DFT results

Hf2IrGa3 (space group Cm)
functional: r2SCAN
DOS at EF with SOC: 0.46 per eV per atom

Ni6SnSe2 (space group I4mm)
functional: r2SCAN
DOS at EF with SOC: 0.51 per eV per atom